DFT results

Calculations on CsKCa2As2 (P4mm) with PET-OMat-S (machine-learned potential) yield a modulus of rigidity (Hill average) of 8.54 GPa, an E_VRH of 22.49 GPa, a C11 of 41.33 GPa, a C12 of 6.74 GPa, a C13 of 14.04 GPa and a C33 of 31.99 GPa.

Calculations on tetragonal Cs2AlH5 (P4/mmm) with DFT (PBEsol) yield a modulus of rigidity (Hill average) of 15.65 GPa, an E_VRH of 37.17 GPa, a C11 of 42.68 GPa, a C12 of -0.34 GPa and a C13 of 11.34 GPa.

With MACE-MPA-0 (machine-learned potential), we obtain for tetragonal OsNi6Cu (P4/mmm) a modulus of rigidity (Hill average) of 97.64 GPa, an E_VRH of 253.6 GPa, a C11 of 292.7 GPa, a C12 of 164.1 GPa, a C13 of 169.4 GPa and a C33 of 298.2 GPa.

Calculations on orthorhombic CoRh (Pnma) with MACE-MPA-0 (machine-learned potential) yield a modulus of rigidity (Hill average) of 101.4 GPa, an E_VRH of 264.1 GPa, an isotropic Poisson ratio (VRH) of 0.302, a polycrystalline longitudinal sound velocity of 5.821 km s⁻¹, a speed of sound (shear waves, polycrystal) of 3.098 km s⁻¹ and a Debye temperature from elastic constants of 441.5 K.

With PET-OMat-S (machine-learned potential), we obtain for trigonal Ru4PtNi (P3m1) a modulus of rigidity (Hill average) of 119.9 GPa, an E_VRH of 312.8 GPa, a C11 of 454.1 GPa, a C12 of 183.0 GPa, a C13 of 167.3 GPa and a C33 of 460.1 GPa.

Calculations on tetragonal Rh4Ir2In2BC (I4/mmm) with PET-OMat-S (machine-learned potential) yield a modulus of rigidity (Hill average) of 86.62 GPa, an E_VRH of 228.6 GPa, a C11 of 293.5 GPa, a C12 of 180.0 GPa, a C13 of 137.5 GPa and a C33 of 408.8 GPa.

With MACE-MPA-0 (machine-learned potential), we obtain for trigonal Hf2LiNi3Al2 (P3m1) a modulus of rigidity (Hill average) of 61.08 GPa, an E_VRH of 157.3 GPa, a C11 of 214.0 GPa, a C12 of 81.72 GPa, a C13 of 78.45 GPa and a C33 of 205.5 GPa.

Calculations on In5C3N (P63mc) with DFT (PBEsol) yield a modulus of rigidity (Hill average) of 52.62 GPa, an E_VRH of 136.4 GPa, a C11 of 195.7 GPa, a C12 of 98.95 GPa, a C13 of 59.81 GPa and a C33 of 179.8 GPa.

With PET-OMat-S+D3(BJ) (machine-learned potential), we obtain for triclinic W4S6TeSe (P1) a modulus of rigidity (Hill average) of 36.77 GPa, an E_VRH of 90.41 GPa and an isotropic Poisson ratio (VRH) of 0.230.

With Stillinger-Weber (force field), we obtain for trigonal Hg3Zn3S2Se4 (P3m1) a modulus of rigidity (Hill average) of 25.84 GPa, an E_VRH of 68.50 GPa, a C11 of 106.2 GPa, a C12 of 50.39 GPa, a C13 of 43.71 GPa and a C33 of 101.2 GPa.

With PET-OMat-S (machine-learned potential), we obtain for orthorhombic Cu2SnTe3 (Imm2) (at p = 2 GPa) a modulus of rigidity (Hill average) of 17.36 GPa, an E_VRH of 47.10 GPa, an isotropic Poisson ratio (VRH) of 0.357, a polycrystalline longitudinal sound velocity of 3.559 km s⁻¹, a speed of sound (shear waves, polycrystal) of 1.680 km s⁻¹ and a Debye temperature from elastic constants of 184.7 K.

Calculations on Mo3CoNi2Si3 (P3m1) with MACE-MPA-0 (machine-learned potential) yield a modulus of rigidity (Hill average) of 31.24 GPa, an E_VRH of 88.49 GPa, a C11 of 214.8 GPa, a C12 of 151.6 GPa, a C13 of 158.7 GPa and a C33 of 220.9 GPa.

Calculations on rhombohedral Ca2TiBiSe6 (R-3) with PET-OMat-S (machine-learned potential) yield a modulus of rigidity (Hill average) of 14.25 GPa, an E_VRH of 38.63 GPa, a C11 of 64.62 GPa, a C12 of 35.57 GPa, a C13 of 35.69 GPa and a C33 of 58.13 GPa.

With SevenNet-l3i5 (machine-learned potential), we obtain for cubic double perovskite barium zinc tungstate a modulus of rigidity (Hill average) of 44.36 GPa, an E_VRH of 118.8 GPa, a C11 of 151.5 GPa, a C12 of 107.9 GPa, a C44 of 71.05 GPa and an isotropic Poisson ratio (VRH) of 0.338.

With SevenNet-l3i5 (machine-learned potential), we obtain for trigonal NbVInC (P-3m1) a modulus of rigidity (Hill average) of 62.58 GPa, an E_VRH of 167.1 GPa, a C11 of 250.1 GPa, a C12 of 116.7 GPa, a C13 of 131.9 GPa and a C33 of 260.4 GPa.

Calculations on CrPt5 (P4/mmm) with MACE-MPA-0 (machine-learned potential) yield a modulus of rigidity (Hill average) of 70.15 GPa, an E_VRH of 191.2 GPa, a C11 of 351.8 GPa, a C12 of 142.4 GPa, a C13 of 197.4 GPa and a C33 of 318.0 GPa.

Calculations on tetragonal LaRh2Ga2 (P4/nmm) with PET-OMat-S (machine-learned potential) yield a modulus of rigidity (Hill average) of 24.53 GPa, an E_VRH of 68.53 GPa, a C11 of 152.6 GPa, a C12 of 82.16 GPa, a C13 of 93.48 GPa and a C33 of 158.2 GPa.

With MACE-MPA-0 (machine-learned potential), we obtain for monoclinic KHgSe (C2/m) a modulus of rigidity (Hill average) of 7.91 GPa, an E_VRH of 21.27 GPa, an isotropic Poisson ratio (VRH) of 0.344, a polycrystalline longitudinal sound velocity of 2.460 km s⁻¹, a speed of sound (shear waves, polycrystal) of 1.199 km s⁻¹ and a Debye temperature from elastic constants of 126.3 K.

Calculations on Ga3Al5As3Sb5 (R3m) with DFT (PBEsol) yield a modulus of rigidity (Hill average) of 31.44 GPa, an E_VRH of 79.85 GPa, a C11 of 103.7 GPa, a C12 of 38.32 GPa, a C13 of 30.43 GPa and a C33 of 115.1 GPa.

With PET-OMAD-S (machine-learned potential), we obtain for tetragonal Li3MgAl4 (P-4m2) a modulus of rigidity (Hill average) of 17.91 GPa, an E_VRH of 47.56 GPa, a C11 of 84.67 GPa, a C12 of 12.60 GPa, a C13 of 42.40 GPa and a C33 of 51.13 GPa.

With SevenNet-0 (machine-learned potential), we obtain for tetragonal GdNiSi (I41md) a modulus of rigidity (Hill average) of 26.69 GPa, an E_VRH of 73.38 GPa, a C11 of 119.1 GPa, a C12 of 76.90 GPa, a C13 of 88.74 GPa and a C33 of 140.7 GPa.

With MACE-MPA-0 (machine-learned potential), we obtain for tetragonal W2CoPt2Ni (P4mm) a modulus of rigidity (Hill average) of 119.4 GPa, an E_VRH of 313.3 GPa, a C11 of 452.3 GPa, a C12 of 184.2 GPa, a C13 of 212.5 GPa and a C33 of 379.9 GPa.

With PET-MAD-S 1.6 (machine-learned potential), we obtain for tetragonal Cu2HgSnTe4 (I-4) a modulus of rigidity (Hill average) of 17.10 GPa, an E_VRH of 45.74 GPa, a C11 of 60.19 GPa, a C12 of 39.94 GPa, a C13 of 40.47 GPa and a C33 of 59.34 GPa.

With MACE-MPA-0 (machine-learned potential), we obtain for tetragonal Nb2FeZn (P4/mmm) a modulus of rigidity (Hill average) of 43.98 GPa, an E_VRH of 121.6 GPa, a C11 of 228.7 GPa, a C12 of 141.8 GPa, a C13 of 142.6 GPa and a C33 of 239.2 GPa.

With PET-OMat-S (machine-learned potential), we obtain for orthorhombic La3Cu (Imm2) a modulus of rigidity (Hill average) of 9.47 GPa, an E_VRH of 25.61 GPa, a relative energy E_rel (reference: Cmcm structure) of 56.33 meV per atom, an isotropic Poisson ratio (VRH) of 0.353, a polycrystalline longitudinal sound velocity of 2.526 km s⁻¹ and a speed of sound (shear waves, polycrystal) of 1.205 km s⁻¹.

With PET-MAD-S 1.6 (machine-learned potential), we obtain for orthorhombic Ba2MgP2 (Cmc21) a modulus of rigidity (Hill average) of 24.63 GPa, an E_VRH of 61.10 GPa, an isotropic Poisson ratio (VRH) of 0.240, a polycrystalline longitudinal sound velocity of 4.290 km s⁻¹, a speed of sound (shear waves, polycrystal) of 2.508 km s⁻¹ and a Debye temperature from elastic constants of 264.7 K.

With PET-OMat-S (machine-learned potential), we obtain for trigonal Ba3FeNb2O9 (P-3m1) a modulus of rigidity (Hill average) of 54.35 GPa, an E_VRH of 140.4 GPa, a C11 of 201.4 GPa, a C12 of 73.68 GPa, a C13 of 60.79 GPa and a C33 of 216.1 GPa.

Calculations on tetragonal Sr3In2O5Se (P4/mmm) with SevenNet-0 (machine-learned potential) yield a modulus of rigidity (Hill average) of 15.05 GPa, an E_VRH of 42.15 GPa, a C11 of 118.6 GPa, a C12 of 110.1 GPa, a C13 of 41.25 GPa and a C33 of 74.32 GPa.

Calculations on triclinic Cu2ZnTiS2Se2 (P1) with PET-OMat-S (machine-learned potential) yield a modulus of rigidity (Hill average) of 19.23 GPa, an E_VRH of 52.82 GPa, an isotropic Poisson ratio (VRH) of 0.373, a polycrystalline longitudinal sound velocity of 4.542 km s⁻¹, a speed of sound (shear waves, polycrystal) of 2.042 km s⁻¹ and a Debye temperature from elastic constants of 249.3 K.

With PET-OMat-S (machine-learned potential), we obtain for triclinic SrCaMg4Cu4 (P-1) a modulus of rigidity (Hill average) of 17.33 GPa, an E_VRH of 45.46 GPa, an isotropic Poisson ratio (VRH) of 0.312, a polycrystalline longitudinal sound velocity of 4.211 km s⁻¹, a speed of sound (shear waves, polycrystal) of 2.203 km s⁻¹ and a Debye temperature from elastic constants of 260.7 K.

With MACE-MPA-0 (machine-learned potential), we obtain for rhombohedral Rb2K2SnBi2 (R-3m) a modulus of rigidity (Hill average) of 4.66 GPa, an E_VRH of 12.26 GPa, a C11 of 17.99 GPa, a C12 of 8.73 GPa, a C13 of 5.59 GPa and a C33 of 24.11 GPa.

Calculations on Ag3NO3Se (R3c) with r2SCAN meta-GGA yield a modulus of rigidity (Hill average) of 10.66 GPa, an E_VRH of 30.06 GPa, a C11 of 81.44 GPa, a C12 of 53.33 GPa and a C13 of 42.75 GPa.